At the MACE-MPA-0 (machine-learned potential) level, Al₂CTe [P4̄m2] (remark: doubtful: it relaxed to a cell whose proportions differ from the given one's by over 8%) shows a lowest optical phonon at the zone centre (negative if imaginary) of 104.4 cm⁻¹. According to PBEsol+D3(BJ), F [I4/m] (at 2 GPa) has a lowest optical phonon at the zone centre (negative if imaginary) of -100.4 cm⁻¹. At the DFT (PBEsol) level, CaCu₂Zn₂ [I4/mmm] shows a lowest optical phonon at the zone centre (negative if imaginary) of 92.82 cm⁻¹, a resistivity from phonons at 300 K (in the basal plane) of 8.021 μΩ cm, a resistivity from phonons at 300 K (along c) of 12.37 μΩ cm, an electron-phonon coupling constant λ of 0.337 and an electrons' mean free path at 300 K of 11.77 nm. At the DFT (PBEsol) level, Sr2CaZn [P4mm] shows a lowest optical phonon at the zone centre (negative if imaginary) of 55.99 cm⁻¹, a resistivity from phonons at 300 K (in the basal plane) of 28.74 μΩ cm, a resistivity from phonons at 300 K (along c) of 23.07 μΩ cm and an electron-phonon coupling constant λ of 0.222. At the DFT-LDA level, SrLi₂S₂ [P3̄m1] shows a lowest optical phonon at the zone centre (negative if imaginary) of 164.1 cm⁻¹. At the DFT (PBEsol) level, InGaAs2 [Cm] (-0.75% biaxial strain in the (001) plane) shows a lowest optical phonon at the zone centre (negative if imaginary) of 37.36 cm⁻¹. At the DFT (PBEsol) level, BaAg2As2 [P4/mmm] shows a lowest optical phonon at the zone centre (negative if imaginary) of 75.69 cm⁻¹. At the r2SCAN meta-GGA level, Rh₅Cu [P4/mmm] (at 4 GPa) shows a lowest optical phonon at the zone centre (negative if imaginary) of 94.23 cm⁻¹. According to PET-OMat-S (machine-learned potential), In₂Al₄AsSb₅ [P3m1] has a lowest optical phonon at the zone centre (negative if imaginary) of 24.91 cm⁻¹. According to DFT (PBEsol), PbSiO3 [Pm-3m] (-4.5% biaxial strain in the (001) plane, other dimensions held) has a lowest optical phonon at the zone centre (negative if imaginary) of 172.3 cm⁻¹, a mean electronic relative permittivity of 6.074 and a long-wavelength refractive index (mean over directions) of 2.465. As measured, unstrained PbSiO3 (monoclinic) has a refractive index of 1.961 (at 589 nm, anisotropic crystal). According to r2SCAN meta-GGA, IrAg2CuAl4 [P3m1] (+1.6% uniaxial strain along [11-20], other dimensions held) has a lowest optical phonon at the zone centre (negative if imaginary) of 37.71 cm⁻¹. According to r2SCAN meta-GGA, Ag₂CdSiSSe₃ [Cm] (-1% biaxial strain in the (001) plane) has a lowest optical phonon at the zone centre (negative if imaginary) of 29.22 cm⁻¹. According to HSE06 hybrid DFT, ZrTiSi [I4/mmm] (-1.2% biaxial strain in the (001) plane) has a lowest optical phonon at the zone centre (negative if imaginary) of 150.1 cm⁻¹. According to PET-OMAD-S (machine-learned potential), Zr3Co [Cmcm] (+0.75% shear strain between [010] and [001]) has a lowest optical phonon at the zone centre (negative if imaginary) of 77.12 cm⁻¹. At the r2SCAN meta-GGA level, Al₄NP₂As [Pmm2] shows a lowest optical phonon at the zone centre (negative if imaginary) of 103.6 cm⁻¹. At the DFT (PBEsol) level, YNiAgZn [R3m] shows a lowest optical phonon at the zone centre (negative if imaginary) of 95.16 cm⁻¹. According to PET-OMat-S (machine-learned potential), Pb₂CdSnS₄ [R3m] has a lowest optical phonon at the zone centre (negative if imaginary) of 33.95 cm⁻¹. According to DFT (PBEsol), In₃B₂AsSb₄ [R3m] has a lowest optical phonon at the zone centre (negative if imaginary) of 22.45 cm⁻¹. According to SevenNet-l3i5 (machine-learned potential), YNi2Ga [R-3m] has a lowest optical phonon at the zone centre (negative if imaginary) of 90.14 cm⁻¹. At the DFT (PBEsol) level, SrCuYSe3 [P21/m] shows a lowest optical phonon at the zone centre (negative if imaginary) of 49.44 cm⁻¹. According to r2SCAN meta-GGA, Be2Sn2P3As [C2] (+2.4% biaxial strain in the (001) plane, other dimensions held) has a lowest optical phonon at the zone centre (negative if imaginary) of 101.0 cm⁻¹. At the r2SCAN meta-GGA level, CsClF₆ [R3̄] shows a lowest optical phonon at the zone centre (negative if imaginary) of 63.48 cm⁻¹, a mean electronic relative permittivity of 2.419, a long-wavelength refractive index (mean over directions) of 1.555 and a birefringence (extraordinary less ordinary index) of 0.016. At the rVV10 level, InSbSe₃ [Cmc2₁] (-1.5% uniaxial strain along [100]) shows a lowest optical phonon at the zone centre (negative if imaginary) of 24.66 cm⁻¹. According to vdW-DF-cx, zincblende InP (+5.4% shear strain between [001] and [110]) has a lowest optical phonon at the zone centre (negative if imaginary) of 292.2 cm⁻¹. According to MACE-MPA-0 (machine-learned potential), BaAu₂ [P6/mmm] has a lowest optical phonon at the zone centre (negative if imaginary) of 48.28 cm⁻¹. At the rVV10 level, GeClI [Pnma] (on the lattice of SnClI) shows a lowest optical phonon at the zone centre (negative if imaginary) of 20.97 cm⁻¹. At the DFT (PBEsol) level, Rb₂AgRhF₆ [Fm3̄m] shows a lowest optical phonon at the zone centre (negative if imaginary) of -27.60 cm⁻¹. According to PET-MAD-S 1.6 (machine-learned potential), SnGe₉Si₂ [P3m1] has a lowest optical phonon at the zone centre (negative if imaginary) of 35.09 cm⁻¹. At the r2SCAN meta-GGA level, LaPdTe [P6̄m2] shows a lowest optical phonon at the zone centre (negative if imaginary) of 22.00 cm⁻¹. According to Tersoff (force field), ordered Si₀.₅Ge₀.₅ [P6₃mc] has a lowest optical phonon at the zone centre (negative if imaginary) of 86.81 cm⁻¹. According to BEEF-vdW, ZnI₂ [P3̄m1] (on the lattice of ZnAt2) has a lowest optical phonon at the zone centre (negative if imaginary) of -38.47 cm⁻¹. At the r2SCAN meta-GGA level, ZnInF₆ [R3̄] (+5.4% shear strain between [0001] and [1-100]) shows a lowest optical phonon at the zone centre (negative if imaginary) of 108.6 cm⁻¹.